* RhSi (Pnma), H migration by the interstitial mechanism: RPBE on rescaled r²SCAN geometries (remark: not checked against measurements) Em along [010] (no ZPE) 0.38 eV, migration energy Em along [010] including r2SCAN ZPE 0.42 eV
* titanium monosilicide (Pnma, orthorhombic), interstitial carbon diffusion: DFT (r2SCAN) (remark: not checked against measurements; reaching this path from the most stable site may cost more) Em along [010] (no ZPE) 1.50 eV, zero-point-corrected activation energy for migration in the [010] direction 1.48 eV
* dinickel silicide (Pnma, orthorhombic), interstitial hydrogen diffusion: PBEsol on rescaled r²SCAN geometries (remark: not checked against measurements; reaching this path from the most stable site may cost more) Em along [010] (no ZPE) 0.48 eV, migration energy Em along [010] including r2SCAN ZPE 0.50 eV
* NiSi (Pnma), H migration by the interstitial mechanism: DFT (r2SCAN) (remark: not checked against measurements) Em along [010] (no ZPE) 0.28 eV, zero-point-corrected activation energy for migration in the [010] direction 0.29 eV
* iridium monosilicide (Pnma, orthorhombic), interstitial oxygen diffusion: r²SCAN+rVV10 on rescaled r²SCAN geometries (remark: not checked against measurements; one hop wasn't confirmed by a DFT saddle, so a barrier may be higher) Em along [010] (no ZPE) 0.29 eV, migration energy Em along [010] including r2SCAN ZPE 0.27 eV